Formula  Space group  Case  Method  Surface energy [J/m2]
ZnHfN2  R-3m  (11-20)-oriented surface, 13.2 Å film  PET-OMat-S (machine-learned potential)  1.2